Simulation summary

Within r2SCAN+rVV10, a Si atom (in SiH; bonded to H, and to 3 Ru of the surface; one of 2 alike) of reacted Si2H6 (split into H2Si2 (on Ru) and 4 × H (on Ru)) on Ru(0001) (clean surface) (0.99 nm⁻² coverage) (remark: other products may be lower) is found to have a d_Si-H of 1.49 angstrom, a d_min(Si_ads–Ru_surf) of 2.33 angstrom, a d_max(Si–Ru) to the surface of 2.36 angstrom and a z coordinate relative to the highest non-hydrogen atom of the slab without adsorbate of 1.8 angstrom.
A Si atom (bonded to 2 H and 2 I) of gaseous diiodosilane (SiH2I2) (gas phase, single molecule) was studied in r2SCAN+rVV10, where its d_Si-H equals 1.48 angstrom and its d_Si-I equals 2.44 angstrom.
A Si atom (bonded to 3 H and Si; one of 2 alike) of gaseous disilane (Si2H6) (isolated molecule) was studied in r2SCAN+rVV10, where its d_Si-H equals 1.48 angstrom and its bond distance R(Si–Si) equals 2.34 angstrom.
A Si atom (in C2H9N2Si; bonded to H and 2 N, and to N of the surface) of the adsorbed product of the step N-SiH(NMe2)2* + NH3 → N-SiH(NH2)(NMe2)* + HNMe2 (earlier: SiH(NMe2)3 binds at N-H and loses NMe2 as HNMe2) on β-Si3N4 (0001) facet functionalized with NH2 at 6.0/nm² and NH at 6.0/nm² (0.67 nm⁻² coverage) was studied in r2SCAN+rVV10 (remark: the product may have lower forms), where its d_Si-H equals 1.49 angstrom, its distance from Si to its nearest bonded N neighbour equals 1.71 angstrom, its Si-N bond length (max) equals 1.72 angstrom, its Si(adsorbate)-N(surface) bond distance equals 1.71 angstrom and its z coordinate relative to the highest non-hydrogen atom of the slab without adsorbate equals 1.6 angstrom.
Within r2SCAN+rVV10, a Si atom (in C6H15NSi; bonded to H and N, and to 3 Co of the surface) of reacted SiH3(NiPr2) (split into C6H15NSi (on Co) and 2 × H (on Co)) on bare Co(0001) (coverage 1.19 per nm²) (remark: other products may be lower) is found to have a d_Si-H of 1.68 angstrom, a d_Si-N of 1.69 angstrom, a d_min(Si_ads–Co_surf) of 2.20 angstrom, a d_max(Si–Co) to the surface of 2.29 angstrom and a z coordinate relative to the highest non-hydrogen atom of the slab without adsorbate of 1.8 angstrom.
Within r2SCAN+rVV10, a Si atom (in SiH3; bonded to 3 H, and to Cl of the surface) of reacted Si2H6 (split into ClH3Si (with Cl from the slab, with no bond to the surface) and SiH3 (on Si)) on Cl-terminated Si(100)-(2×1) (one Cl per dimer atom) (0.85 nm⁻² coverage) (remark: other products may be lower) is found to have a d_Si-H of 1.48 angstrom, a Si(adsorbate)-Cl(surface) bond distance of 2.05 angstrom and a z coordinate relative to the highest non-hydrogen atom of the slab without adsorbate of 2.6 angstrom.
Within r2SCAN+rVV10, a Si atom (in H8NSi3; bonded to 2 H and N, and to O of the surface) of reacted trisilylamine (split into H8NSi3 (on O) and H (on Ga)) on amorphous InGaZnO4 with 6.9 OH per nm² (coverage 0.86 per nm²) (remark: one small patch, and a learned potential made the glass; the surface is metastable, as it has a lower form; other products may be lower) is found to have a d_Si-H of 1.49 angstrom, a d_Si-N of 1.73 angstrom, a Si(adsorbate)-O(surface) bond distance of 1.64 angstrom and a z coordinate relative to the highest non-hydrogen atom of the slab without adsorbate of 0.9 angstrom.
Within r2SCAN+rVV10, a Si atom (bonded to 2 H and 2 N) of gaseous bis(dimethylamino)silane (SiH2(NMe2)2) (isolated molecule) is found to have a d_Si-H of 1.49 angstrom and a d_Si-N of 1.71 angstrom.
Within r2SCAN+rVV10, a surface Si atom (bonded to H, 3 Co and 2 Si, and to Al of the adsorbate; level with the adsorbate-free surface's top heavy atom) beside reacted AlH3(NMe3) (split into C3H11AlN (on Co and Si) and H (on Co)) on clean CoSi2(111) surface with Si–Co–Si trilayer termination (0.91 nm⁻² coverage) (remark: other products may be lower) is found to have a d_Si-H of 1.60 angstrom, a distance from Si to its nearest bonded Co neighbour of 2.25 angstrom, a Si-Co bond length (max) of 2.30 angstrom, a shortest Si–Si bond length of 2.55 angstrom, a maximum Si–Si bond length of 2.58 angstrom and a Si(surface)-Al(adsorbate) bond distance of 2.56 angstrom.
Within r2SCAN+rVV10, a Si atom (bonded to H and 3 Cl) of gaseous trichlorosilane (SiHCl3) (gas phase, single molecule) is found to have a d_Si-H of 1.47 angstrom and a d_Si-Cl of 2.03 angstrom.
A Si atom (in C2H8NSi; bonded to 2 H and N, and to O of the surface) of the adsorbed product of the step O-SiH(NMe2)2* → O-SiH2(NMe2)* + MeN=CH2 (earlier: SiH(NMe2)3 binds at O-H and loses NMe2 as HNMe2) on non-crystalline SiO2 carrying 4.1 OH per nm² of surface (0.69 nm⁻² coverage) was studied in r2SCAN+rVV10 (remark: one small patch, and a learned potential made the glass; the surface is metastable, as it has a lower form; the product may have lower forms), where its d_Si-H equals 1.48 angstrom, its d_Si-N equals 1.75 angstrom, its Si(adsorbate)-O(surface) bond distance equals 1.63 angstrom and its z coordinate relative to the highest non-hydrogen atom of the slab without adsorbate equals 0.9 angstrom.
Within r2SCAN+rVV10, a Si atom (in C6H15NSi; bonded to H and N, and to 2 Ru and Al of the surface) of reacted SiH3(NiPr2) (split into C6H15NSi (on Al and Ru) and 2 × H (on Ru)) on clean RuAl(110) surface (1.00 nm⁻² coverage) (remark: other products may be lower) is found to have a d_Si-H of 1.50 angstrom, a d_Si-N of 1.84 angstrom, a Si(adsorbate)-Ru(surface) bond distance of 2.36 angstrom, a Si(adsorbate)-Al(surface) bond distance of 2.62 angstrom and a z coordinate relative to the highest non-hydrogen atom of the slab without adsorbate of 1.9 angstrom.
Within r2SCAN+rVV10, a Si atom (bonded to H and 3 Cl) of intact adsorbed SiHCl3 on bare C54-TiSi2(001) (coverage 0.64 per nm²) (remark: the thin slab distorts; the surface is metastable, as it has a lower form; at best metastable, as a reacted form is lower) is found to have a d_Si-H of 1.46 angstrom, a distance from Si to its nearest bonded Cl neighbour of 2.03 angstrom, a Si-Cl bond length (max) of 2.07 angstrom and a z coordinate relative to the highest non-hydrogen atom of the slab without adsorbate of 3.2 angstrom.
A Si atom (bonded to H and 3 C) of intact adsorbed SiHMe3 on bare α-Al2O3(0001) (coverage 0.73 per nm²) was studied in r2SCAN+rVV10 (remark: at best metastable, as a reacted form is lower), where its d_Si-H equals 1.54 angstrom, its distance from Si to its nearest bonded C neighbour equals 1.85 angstrom, its Si-C bond length (max) equals 1.86 angstrom and its z coordinate relative to the highest non-hydrogen atom of the slab without adsorbate equals 3.1 angstrom.
Within PBEsol at r2SCAN's lattice, the Si-H pair (Si_Zr–H_i) in monoclinic zirconia (q = -1, point group C1) is found to have a d(Si–H) at the defect of 1.427 angstrom.
Within r2SCAN+rVV10, a Si atom (in SiH; bonded to H, and to 3 Ir of the surface) of reacted SiH2I2 (split into SiH (on Ir), H (on Ir) and 2 × I (on Ir)) on bare Ir(111) (coverage 0.98 per nm²) (remark: other products may be lower) is found to have a d_Si-H of 1.49 angstrom, a d_min(Si_ads–Ir_surf) of 2.29 angstrom, a d_max(Si–Ir) to the surface of 2.36 angstrom and a z coordinate relative to the highest non-hydrogen atom of the slab without adsorbate of 1.7 angstrom.